Computed values

r²SCAN gives the (11-20) surface of Ga4AlAs3Sb2 in R3m (6.2 Å film) a surface formation energy of 0.64 J/m2.
LDA gives the (010) facet of CaRh2B2 in Fddd, No. 70 (6.9 Å thick film) a work function φ of 4.45 eV.
HSE06 gives a Hf(V) center in Ti2V2GeSi in P4mm, No. 99 (1 out of 8) an electronic density of states near the Fermi level (within about 0.4 eV) of 0.446 states/eV per atom.
mBEEF predicts that a Cu(Pd) center in MgPtPd2 in P4/mmm, No. 123 (1 out of 16) has an electronic density of states near the Fermi level (within about 0.4 eV) of 0.765 states/eV per atom.
rev-vdW-DF2 gives a neutral V(S) center (site 1 of 3) in HfPt2S3Se3 in P3m1, No. 156 (36-atom supercell, elemental reference states) (remark: doubtful: it includes the strain energy of another functional's geometry) a formation enthalpy of 2.27 eV.
PBEsol gives ordered In0.6Al0.4As in I-4m2, No. 119 a calculated largest energy gap near the Fermi level of 0.347 eV and a calculated occupied-unoccupied gap of 0.347 eV.
rev-vdW-DF2 gives an atomically thin sheet of epsilon-indium(II) selenide in P-6m2, No. 187 (1 layer thick) a VBM depth below vacuum of 6.18 eV.
SevenNet-l3i5 (machine-learned potential) predicts that the (11-20) surface of MgLuAlO4 in R3m (6.7 Å film) has a surface formation energy of 1.11 J/m2.
r²SCAN predicts that the (100) surface of MgLaPt in P4/nmm (8.4 Å film) has a surface formation energy of 0.93 J/m2.
HSE06 gives ScVAs2O8 in C2/m, No. 12 a largest local magnetic moment (spin contribution) of 1.867 μ_B.
HSE06 predicts that Sr3TiFe2O9 in P-3m1 has an electronic density of states near the Fermi level (within about 0.4 eV) of 0.056 states/eV per atom, a spin polarization around the Fermi energy of 82.30 % and a largest local magnetic moment (spin contribution) of 3.619 μ_B.
r²SCAN gives Sb substituting for Si in CaAl2SiO6 in Cc (1 in 4) a total magnetization of the cell of 1 μ_B and a largest local magnetic moment (spin contribution) of 0.227 μ_B.